When the reaction Al(acac)2* + F* + Hacac(g) → Al(acac)3* + HF(g) at a top Al atom (originally bonded to 3 O and 3 F) on fluorinated α-Al2O3(0001) with 15.3 F/nm² (1.37 nm² surface cell) is calculated with rev-vdW-DF2//r2SCAN+rVV10 (remark: not checked against measurements; a state may be metastable), the reaction energy of the ligand's uptake is 0.71 eV. We ran rev-vdW-DF2//r2SCAN+rVV10 on the reaction Hf(dmae)* + Hdmae(g) → Hf(dmae)2* + H* (on O) (dmae = 2-dimethylaminoethoxide) at a top Hf atom (originally bonded to 6 O) on unmodified (-111) face of monoclinic-phase HfO2 (1.31 nm² surface cell) (remark: not checked against measurements; a state may be metastable; crowded by its periodic images) and found that its reaction energy of the ligand's uptake is -1.76 eV. When the reaction Al(NMe2)* + F* + Ga(NMe2)3(g) → Al(NMe2)2* + GaF(NMe2)2(g) at a top Al atom (originally bonded to 5 F) on non-crystalline AlF3 (1.39 nm² surface cell) is calculated with HSE06-D3(BJ)//r2SCAN+rVV10 (remark: not checked against measurements; one site of one small amorphous model), the reaction energy of the ligand's uptake is -0.08 eV.